Formula  System  Theory  Remark  Result
sphalerite (zinc sulphide)  H interstitial complexed with a S vacancy (H_i–V_S), charge +1, atom: Zn with 1 H at 1.79 Å and 3 S at 2.33 to 2.39 Å, 1.8 Å from the defect  PBEsol ΔSCF on r²SCAN geometries  such values missed their lab check, which had only other elements  Zn 2p XPS chemical shift relative to the defect-free host 0.52 eV
amorphous Ga-Zn oxide (Ga:Zn = 1:5)  Zn atom (with a share of the trapped electrons; neighbours O at 1.96, 1.99 and 2.07 Å; nearest metal Zn at 2.43 Å; 3.03 Å from the defect) at interstitial H (charge -1; as a hydroxyl; nearest metals Zn at 2.2 Å, Zn at 2.4 Å, Zn at 2.4 Å, Zn at 2.4 Å and Zn at 2.8 Å)  HSE06 ΔSCF on r²SCAN geometries  not checked against measurements; a learned potential made the glass; it may ionize in a larger cell; metals trap two of the electrons, and in HSE06 such forms are almost never as stable as charge +1; includes a lasting rearrangement of the glass; without the cell's charged background, about 0.2 eV higher per unit of positive charge  Zn 2p core-level binding energy shift relative to the Zn average in the defect-free film -0.75 eV
a-InGaZnO (In:Ga:Zn = 10:1:1)  Zn atom (neighbours O at 2.01, 2.02, 2.03, 2.08 and 2.44 Å; nearest metal Zn at 2.79 Å), no defects, quench #6  LAK ΔSCF on r²SCAN geometries  not checked against measurements; a learned potential made the glass  Zn 2p core-level binding energy shift relative to the Zn average in the defect-free film 0.08 eV
a-InGaZnO (In:Ga:Zn = 1:4:1)  Zn atom (neighbours O at 2.00, 2.02, 2.04 and 2.17 Å; H at 1.67 Å; nearest metal Ga at 2.89 Å; 1.67 Å from the defect) at interstitial H (charge -1; as H on metal; nearest metals Zn at 1.7 Å, In at 1.8 Å, Ga at 2.8 Å, Ga at 2.9 Å and Ga at 3.4 Å)  r²SCAN ΔSCF  not checked against measurements; a learned potential made the glass; usually not the lowest form at this charge; without the cell's charged background, about 0.2 eV higher per unit of positive charge  Zn 2p core-level binding energy shift relative to the Zn average in the defect-free film -0.31 eV
amorphous HfO2 on amorphous In3GaZn2O8  Zn atom (bonded to 3 O at 1.90 to 2.04 Å and 1 N at 2.01 Å; bonded to the added N; 1.3 Å into the amorphous In3GaZn2O8 from the interface) at an O vacancy with added NH (charge +2; 0.4 Å into the amorphous In3GaZn2O8 from the interface) in a stack  PBEsol ΔSCF on HSE06 geometries  atoms' shifts narrowly missed their lab check; one small model of the interface; includes a wider rearrangement of the stack; the passivant doesn't stay bonded at the defect; a lower structure may be missing  Zn 2p binding energy shift relative to the average inside the defect-free amorphous In3GaZn2O8 0.03 eV; Zn 2p core-level shift in the initial-state approximation, relative to the average for atoms inside the amorphous In3GaZn2O8 in the absence of the defect 0.28 eV; final-state term in ΔE_B(Zn 2p), taking the interior mean of the defect-free amorphous In3GaZn2O8 as zero -0.25 eV
amorphous Al2O3 on amorphous InGaZn4O7  Zn atom (bonded to 2 O at 1.96 to 2.09 Å and 1 Ga at 2.38 Å; 1.7 Å from the defect's centre; 0.1 Å into the amorphous Al2O3 from the interface) at an O vacancy (charge 0; 1.0 Å into the amorphous InGaZn4O7 from the interface) in a stack  r²SCAN ΔSCF on HSE06 geometries  atoms' shifts narrowly missed their lab check; one small model of the interface; includes a wider rearrangement of the stack; atoms move off their sites; includes this model's interface dipole  Zn 2p binding energy shift relative to the average inside the defect-free amorphous InGaZn4O7 0.50 eV
a-InGaZnO (In:Ga:Zn = 2:1:3)  Zn atom (with a share of the trapped electrons; neighbours O at 2.00, 2.06 and 2.16 Å; nearest metal Ga at 2.45 Å; 2.4 Å from the defect) at an O vacancy holding one H (charge -1; as H on metal; the missing O was bonded to 2 In and 2 Zn; nearest metals In at 2.2 Å, In at 2.3 Å, Zn at 2.4 Å, Ga at 2.9 Å and Zn at 3.0 Å)  HSE06 ΔSCF on r²SCAN geometries  not checked against measurements; a learned potential made the glass; it may ionize in a larger cell; metals trap two of the electrons, and in HSE06 such forms are almost never as stable as charge +1; without the cell's charged background, about 0.2 eV higher per unit of positive charge  Zn 2p core-level binding energy shift relative to the Zn average in the defect-free film -0.06 eV
amorphous In-Zn mixed oxide with a molar In-to-Zn ratio of 1:3  Zn atom (with a share of the trapped electrons; neighbours O at 1.93, 1.95 and 2.08 Å; nearest metal Zn at 2.44 Å; 1.69 Å from the defect) at an O vacancy with one H 3.7 Å away (charge -1; as H on metal; the missing O was bonded to 4 Zn; the metals nearest to the vacant site are Zn at 1.3 Å, Zn at 1.7 Å, Zn at 1.7 Å, Zn at 2.8 Å and In at 3.3 Å)  HSE06 ΔSCF on r²SCAN geometries  not checked against measurements; a learned potential made the glass; it may ionize in a larger cell; metals trap two of the electrons, and in HSE06 such forms are almost never as stable as charge +1; includes a lasting rearrangement of the glass; without the cell's charged background, about 0.2 eV higher per unit of positive charge  Zn 2p core-level binding energy shift relative to the Zn average in the defect-free film -0.33 eV
amorphous Ga-Zn mixed oxide with a molar Ga-to-Zn ratio of 1:1  Zn atom (with a share of the trapped electrons; neighbours O at 1.95, 1.96 and 2.50 Å; nearest metal Ga at 2.34 Å; 2.27 Å from the defect) at interstitial H (charge -1; as a hydroxyl; nearest metals Zn at 2.2 Å, Zn at 2.3 Å, Zn at 2.4 Å, Zn at 2.5 Å and Zn at 2.8 Å)  HSE06 ΔSCF on r²SCAN geometries  not checked against measurements; a learned potential made the glass; metals trap two of the electrons; includes a lasting rearrangement of the glass; without the cell's charged background, about 0.2 eV higher per unit of positive charge  Zn 2p core-level binding energy shift relative to the Zn average in the defect-free film 0.20 eV
amorphous Ga-Zn mixed oxide with a molar Ga-to-Zn ratio of 2:1  Zn atom (neighbours O at 1.98, 2.00, 2.11, 2.24, 2.29 and 2.47 Å; nearest metal Zn at 2.87 Å), no defects, quench #3  LAK ΔSCF on r²SCAN geometries  not checked against measurements; a learned potential made the glass  Zn 2p core-level binding energy shift relative to the Zn average in the defect-free film 0.11 eV
a-InGaZnO (In:Ga:Zn = 1:1:2)  Zn atom (neighbours O at 1.94, 1.99 and 2.04 Å; H at 1.64 Å; nearest metal Zn at 2.70 Å; 1.64 Å from the defect) at an O vacancy with one H 2.1 Å away (charge -1; as H on metal; the missing O was bonded to 2 Ga and 1 Zn; the metals nearest to the vacant site are Ga at 1.4 Å, Ga at 1.4 Å, Zn at 2.1 Å, In at 3.1 Å and Zn at 3.1 Å)  LAK ΔSCF on r²SCAN geometries  not checked against measurements; a learned potential made the glass; metals trap two of the electrons, and in HSE06 such forms are almost never as stable as charge +1; without the cell's charged background, about 0.2 eV higher per unit of positive charge  Zn 2p core-level binding energy shift relative to the Zn average in the defect-free film -0.21 eV
amorphous Ga-Zn mixed oxide with a molar Ga-to-Zn ratio of 1:2  Zn atom (with a share of the trapped electrons; neighbours O at 2.00, 2.13 and 2.19 Å; nearest metal Ga at 2.70 Å; 1.56 Å from the defect) at an O vacancy (charge 0; the missing O was bonded to 1 Ga and 2 Zn; nearest metals Zn at 1.6 Å, Zn at 1.6 Å, Ga at 1.6 Å, Zn at 3.3 Å and Zn at 3.4 Å)  HSE06 ΔSCF on r²SCAN geometries  not checked against measurements; a learned potential made the glass  Zn 2p core-level binding energy shift relative to the Zn average in the defect-free film 0.51 eV
amorphous In-Zn mixed oxide with a molar In-to-Zn ratio of 1:1  Zn atom (neighbours O at 1.87, 1.93 and 2.15 Å; H at 1.54 Å; nearest metal Zn at 2.83 Å; 1.54 Å from the defect) at an O vacancy with one H 3.6 Å away (charge -1; as H on metal; the missing O was bonded to 1 In and 3 Zn; the metals nearest to the vacant site are In at 2.0 Å, Zn at 2.1 Å, In at 2.4 Å, In at 2.6 Å and Zn at 3.1 Å)  LAK ΔSCF on r²SCAN geometries  not checked against measurements; a learned potential made the glass; it may ionize in a larger cell; metals trap two of the electrons, and in HSE06 such forms are almost never as stable as charge +1; without the cell's charged background, about 0.2 eV higher per unit of positive charge  Zn 2p core-level binding energy shift relative to the Zn average in the defect-free film 0.10 eV
amorphous SiO2 on amorphous InGaZnO4  Zn atom (bonded to 4 O at 1.95 to 2.19 Å and 1 Cl at 2.38 Å; bonded to the added Cl; 2.2 Å into the amorphous InGaZnO4 from the interface) at an O vacancy with added Cl (charge +1; 3.3 Å into the amorphous InGaZnO4 from the interface) in a stack  PBEsol ΔSCF on HSE06 geometries  atoms' shifts narrowly missed their lab check; one small model of the interface; includes a wider rearrangement of the stack  Zn 2p chemical shift relative to the same atom in the absence of the defect 0.68 eV; contribution of initial-state effects to the zinc 2p XPS shift compared with the same atom without the defect 0.69 eV; final-state contribution to the Zn 2p core-level shift relative to the same atom without the defect -0.01 eV
a-InGaZnO (In:Ga:Zn = 2:1:1)  Zn atom (neighbours O at 1.98, 2.01, 2.08 and 2.12 Å; H at 1.68 Å; nearest metal Zn at 2.74 Å; 1.68 Å from the defect) at an O vacancy holding one H (charge -1; as H on metal; the missing O was bonded to 1 In, 1 Ga and 1 Zn; nearest metals Ga at 1.5 Å, In at 1.9 Å, Zn at 2.4 Å, Ga at 3.4 Å and Ga at 3.6 Å)  r²SCAN ΔSCF  not checked against measurements; a learned potential made the glass; it may ionize in a larger cell; metals trap two of the electrons, and in HSE06 such forms are almost never as stable as charge +1; without the cell's charged background, about 0.2 eV higher per unit of positive charge  Zn 2p core-level binding energy shift relative to the Zn average in the defect-free film -0.30 eV
amorphous Al2O3 on amorphous In3GaZn2O8  Zn atom (bonded to 4 O at 1.91 to 2.05 Å; 1.7 Å from the defect's centre; 5.2 Å into the amorphous In3GaZn2O8 from the interface) at an O vacancy (charge +2; 5.2 Å into the amorphous In3GaZn2O8 from the interface) in a stack  r²SCAN ΔSCF on HSE06 geometries  atoms' shifts narrowly missed their lab check; one small model of the interface; includes a wider rearrangement of the stack  Zn 2p chemical shift relative to the same atom in the absence of the defect 0.58 eV